Calculated properties

PdSnI<sub>4</sub> (C2/c) | r2SCAN+rVV10 | number of 4d electrons per palladium atom in filled states 9.1 | VBM-referenced center of mass of the occupied Pd 4d partial DOS -2.15 eV | number of 5s electrons per tin atom in filled states 2.0 | VBM-referenced center of mass of the occupied Sn 5s partial DOS -5.39 eV | number of 5p electrons per tin atom in filled states 1.7 | number of 5p electrons per iodine atom in filled states 5.2
Zr3TiC2Se2 (P3m1) | DFT-r2SCAN | number of 4p electrons per selenium atom in filled states 4.6 | occupied Se 4p band center relative to the Fermi level -4.65 eV
Zn<sub>2</sub>Mn(AsO<sub>4</sub>)<sub>2</sub> (P-1) | r2SCAN+U | number of 4p electrons per arsenic atom in filled states 1.2 | VBM-referenced center of mass of the occupied As 4p partial DOS -6.03 eV | number of 2p electrons per oxygen atom in filled states 5.1 | VBM-referenced center of mass of the occupied O 2p partial DOS -3.83 eV
Sr<sub>3</sub>Ga<sub>2</sub>Si<sub>4</sub> (C2/m) | DFT-r2SCAN | number of 4s electrons per gallium atom in filled states 1.1 | occupied Ga 4s band center relative to the Fermi level -7.15 eV | number of 4p electrons per gallium atom in filled states 2.3 | occupied Ga 4p band center relative to the Fermi level -3.94 eV | number of 3p electrons per silicon atom in filled states 3.4 | occupied Si 3p band center relative to the Fermi level -2.68 eV